First-principles data

* gas-phase oxidative addition of CH₄ at Ir(hfac)(CO) to form IrH(hfac)(CH₃)(CO), hfac: hexafluoroacetylacetonate: PW6B95-D3(BJ)//ωB97X-D3(BJ) (remark: the same calculation in ωB97M-V missed its lab check on transition metals' reaction enthalpies) reaction enthalpy ΔHr (298 K) -115.5 kJ/mol
* reaction Co(CH₂CHCH₂)(CO)₃(g) + SiHCl₃(g) → Co(SiCl₃)(CO)₃(g) + CH₃CHCH₂(g): r2SCAN-D4//ωB97X-D3(BJ) (remark: not checked against measurements; an atom bridges the metal and another atom in the product) reaction enthalpy ΔHr (298 K) 25.5 kJ/mol
* gas-phase formation of Ru(CH₃)₂F₃ and Al(CH₃)₂F from Ru(CH₃)F₄ and Al(CH₃)₃ via ligand exchange: CCSD(T)//ωB97X-D3(BJ) (remark: not checked against measurements) reaction enthalpy ΔHr (298 K) -149.3 kJ/mol
* gas-phase reaction Ru(CH2CHCHCH2)(C6H5C2H5) + F ⟶ Ru(cyclo[C(CHCH₃)CHCHCHCHCH])(CH₂CHCHCH₂) + HF, an abstraction, PhEt: ethylbenzene: ωB97M-V//ωB97X-D3(BJ) (remark: this method missed its lab check on transition metals' reaction enthalpies) reaction enthalpy ΔHr (298 K) -183.1 kJ/mol, free enthalpy of reaction ΔrG at 100 °C and 1 bar -191.3 kJ/mol, free enthalpy of reaction ΔrG at 200 °C and 1 bar -193.9 kJ/mol, free enthalpy of reaction ΔrG at 300 °C and 1 bar -196.6 kJ/mol, free enthalpy of reaction ΔrG at 400 °C and 1 bar -199.3 kJ/mol
* protonolysis reaction Sn(CH₃O)₃(CH₃)(g) + CH₃OH(g) → Sn(CH₃O)₄(g) + CH₄(g): CCSD(T)//ωB97X-D3(BJ) reaction enthalpy ΔHr (298 K) -25.6 kJ/mol
* vapor-phase conversion of SiCl(CH₃)₃ and SiCl₃ into Si(CH₃)₃ and SiCl₄ by an abstraction mechanism: r2SCAN-D4//ωB97X-D3(BJ) reaction enthalpy ΔHr (298 K) 39.4 kJ/mol
* protonolysis reaction Nb(CH₃O)₂Cl₃(g) + CH₃OH(g) → Nb(CH₃O)₃Cl₂(g) + HCl(g): PW6B95-D3(BJ)//ωB97X-D3(BJ) (remark: the same calculation in ωB97M-V missed its lab check on transition metals' reaction enthalpies) reaction enthalpy ΔHr (298 K) -2.4 kJ/mol
* protonolysis reaction Si(OCH₃)₄(g) + HCOOH(g) → Si(OCH₃)₃(OCHO)(g) + CH₃OH(g): CCSD(T)//ωB97X-D3(BJ) reaction enthalpy ΔHr (298 K) 14.5 kJ/mol
* gas-phase protolysis MoH2Cp2 + CH3CH(CH3)OH → MoH(CH3CH(CH3)O)Cp2 + H2: ωB97M-V//ωB97X-D3(BJ) (remark: this method missed its lab check on transition metals' reaction enthalpies) reaction enthalpy ΔHr (298 K) 29.3 kJ/mol, free enthalpy of reaction ΔrG at 100 °C and 1 bar 53.4 kJ/mol, free enthalpy of reaction ΔrG at 200 °C and 1 bar 60.0 kJ/mol, free enthalpy of reaction ΔrG at 300 °C and 1 bar 66.5 kJ/mol, free enthalpy of reaction ΔrG at 400 °C and 1 bar 72.8 kJ/mol
* protonolysis reaction Mo(CH₃O)Cl₄(g) + CH₃OH(g) → Mo(CH₃O)₂Cl₃(g) + HCl(g): PBE0-D3(BJ)//ωB97X-D3(BJ) (remark: the same calculation in ωB97M-V missed its lab check on transition metals' reaction enthalpies) reaction enthalpy ΔHr (298 K) -21.5 kJ/mol
* the gas-phase protolysis ZrF4 + (CH3)2NNH2 → Zr(CH3N(CH3)NH)F3 + HF: ωB97M-V//ωB97X-D3(BJ) (remark: this method missed its lab check on transition metals' reaction enthalpies) reaction enthalpy ΔHr (298 K) 50.3 kJ/mol, free enthalpy of reaction ΔrG at 100 °C and 1 bar 58.6 kJ/mol, free enthalpy of reaction ΔrG at 200 °C and 1 bar 61.0 kJ/mol, free enthalpy of reaction ΔrG at 300 °C and 1 bar 63.1 kJ/mol, free enthalpy of reaction ΔrG at 400 °C and 1 bar 65.2 kJ/mol
* the gas-phase silylation Rh(CH2CHCH2)3 + Si2Cl6 → Rh(CH2CHCH2)2(SiCl3) + SiCl3CH2CHCH2: PW6B95-D3(BJ)//ωB97X-D3(BJ) (remark: not checked against measurements) reaction enthalpy ΔHr (298 K) -107.1 kJ/mol
* gas-phase protolysis NbCp(CO)4 + CH3OH → Nb(CH3O)(CO)4 + CpH: PW6B95-D3(BJ)//ωB97X-D3(BJ) (remark: the same calculation in ωB97M-V missed its lab check on transition metals' reaction enthalpies) reaction enthalpy ΔHr (298 K) 136.3 kJ/mol
* the gas-phase protolysis Al(CH3)2F + HF → Al(CH3)F2 + CH4: PBE0-D3(BJ)//ωB97X-D3(BJ) reaction enthalpy ΔHr (298 K) -178.3 kJ/mol
* oxidative addition step Rh(acac)(CO) (g) + H₂S (g) → RhH(acac)(SH)(CO) (g), acac: acetylacetonate: PW6B95-D3(BJ)//ωB97X-D3(BJ) (remark: the same calculation in ωB97M-V missed its lab check on transition metals' reaction enthalpies) reaction enthalpy ΔHr (298 K) -106.7 kJ/mol
* abstraction Al(CH₃CH(CH₃)O)(CH₃)₂ + Cl → Al(CH₃CH(CH₂)O)(CH₃)₂ + HCl in the gas phase: PW6B95-D3(BJ)//ωB97X-D3(BJ) reaction enthalpy ΔHr (298 K) -3.4 kJ/mol